Computed values

According to PBEsol, a neutral silver vacancy in Ag4BiSb (F-43m) (periodic cell with 24 atoms) has a D(E) averaged from about 0.4 eV below to about 0.4 eV above E_F of 0.387 states/eV per atom.
According to PBEsol, Zr2Au2In (P42/mnm) has a D(E) averaged from about 0.4 eV below to about 0.4 eV above E_F of 0.591 states/eV per atom, a VRH shear modulus G of 61.89 GPa, an E_VRH of 161.9 GPa, an elastic modulus C11 of 202.8 GPa, an elastic modulus C12 of 103.6 GPa and an elastic modulus C13 of 105.7 GPa.
According to PBEsol, carbon-site boron in Cs2MnFeC6N6 (I4/mmm) (1 out of 12) has a D(E) averaged from about 0.4 eV below to about 0.4 eV above E_F of 0.230 states/eV per atom, an electron spin polarization in an energy window around E_F of -96.80 %, a total spin moment m_s of the cell of 3 μ_B and a maximum site-projected spin moment of 1.282 μ_B.
According to AM05, Y3Zn (Cmmm) has a D(E) averaged from about 0.4 eV below to about 0.4 eV above E_F of 1.306 states/eV per atom.
At the HSE06 level, Fe3Ni8 (C2/m) shows a D(E) averaged from about 0.4 eV below to about 0.4 eV above E_F of 0.240 states/eV per atom, an electron spin polarization in an energy window around E_F of -13.43 % and a maximum site-projected spin moment of 3.410 μ_B.
At the LDA level, a neutral Te-on-In antisite (next to 3 S and 3 Te) in In2Ga2STe3 (R3m) (32-atom cell) shows a D(E) averaged from about 0.4 eV below to about 0.4 eV above E_F of 0.401 states/eV per atom.
According to HSE06, Hf4GeC2Bi (P-6m2) has a D(E) averaged from about 0.4 eV below to about 0.4 eV above E_F of 0.349 states/eV per atom.
At the MGGAC level, Sb substituting for Co in C15 NbCo2 (Fd-3m) (6.25% Sb) shows a D(E) averaged from about 0.4 eV below to about 0.4 eV above E_F of 1.308 states/eV per atom.
At the rev-vdW-DF2 level, Ca6Mg5Al (C2/m) shows a D(E) averaged from about 0.4 eV below to about 0.4 eV above E_F of 0.761 states/eV per atom.
According to TPSS, NaLiRu2O6 (C2) has a D(E) averaged from about 0.4 eV below to about 0.4 eV above E_F of 0.477 states/eV per atom.
At the r2SCAN level, a neutral C vacancy (site 1 of 4) in Ta7VC8 (P-1) (32-atom cell) shows a D(E) averaged from about 0.4 eV below to about 0.4 eV above E_F of 0.353 states/eV per atom.
According to r2SCAN, Sc4FeRh3 (I4/mmm) has a D(E) averaged from about 0.4 eV below to about 0.4 eV above E_F of 0.400 states/eV per atom.
At the r2SCAN+SOC level, HfZrTi2Si8 (Pmm2) shows a D(E) averaged from about 0.4 eV below to about 0.4 eV above E_F of 0.255 states/eV per atom.
At the LDA level, nickel-site cobalt in ε-FeSi-type nickel monosilicide (with 12.5% cobalt) shows a D(E) averaged from about 0.4 eV below to about 0.4 eV above E_F of 0.340 states/eV per atom.
At the r2SCAN level, aluminum-site silicon in Fe7Al (I4/mmm) (1 out of 4) shows a D(E) averaged from about 0.4 eV below to about 0.4 eV above E_F of 0.564 states/eV per atom, an electron spin polarization in an energy window around E_F of -40.79 %, a total spin moment m_s of the cell of 70.36 μ_B and a maximum site-projected spin moment of 2.696 μ_B.
According to HISS, a neutral Cu interstitial in Hf3Ta2S5Se5 (P3m1) (45-atom cell) has a D(E) averaged from about 0.4 eV below to about 0.4 eV above E_F of 0.300 states/eV per atom.